Calculated properties

Sr2PbTiO6 in P4mm | SevenNet-l3i5 (machine-learned potential) | bulk modulus 58 GPa
KGdSiS4 in P21/m | PBE+U | calculated gap between filled and empty bands at the mesh's k-points, which can be wider than the band gap (0 if under 0.1 eV) 2.37 eV
rhombohedral AsBGaSb in R3m, at 7.5 GPa | r2SCAN | calculated band gap 0.00 eV
rhombohedral O13Pt3V4 in R3m | PBE+U | net moment 0.00 μB per atom
tetragonal CdO2Sn in P4mm | PBE+D3(BJ) | density 6.415 g/cm³ | mean distance to the nearest neighbour 2.221 Å | lattice constant a 3.968 Å | mean distance from the Cd site to its 4 nearest neighbours 2.243 Å
monoclinic C8TaTi6W in P2/m, [010] axis strained uniaxially by -1.5% | PBEsol | density of states within about 0.4 eV of the Fermi level 0.261 states/eV per atom | energy relative to the unstrained cell 3.639 meV/atom | uniaxial stress, positive in tension -7.775 GPa
cubic PtSbY in F-43m, +2% biaxial strain parallel to (001), zero out-of-plane strain | PBE | lowest optical phonon at the zone centre (negative if imaginary) 106.2 cm⁻¹
rhombohedral ordered Mg0.5Cd0.5Ga0.5Al1.5O4 in R3m | PBEsol | mean electron mass 0.31 electron masses
orthorhombic Ge2Si2VW in Amm2 | r2SCAN+SOC (remark: doubtful: it includes the strain energy of another functional's geometry) | energy of formation -0.13 eV per atom
tetragonal HfO6RuSr2 in I4/m, (001) in-plane biaxial strain of -1% | PBE | calculated band gap 0.00 eV
tetragonal MgN2Sn in P-4m2 | PET-OMat-S (machine-learned potential) | elastic constant C44 86.44 GPa | Poisson's ratio (Hill average) 0.276 | longitudinal speed of sound in a polycrystal 6.445 km/s | transverse speed of sound in a polycrystal 3.583 km/s | elastic Debye temperature 489.3 K
Ag2SiTeO6 in R3 | PBE+D3 (remark: doubtful: it includes the strain energy of another functional's geometry) | energy of formation -1.03 eV per atom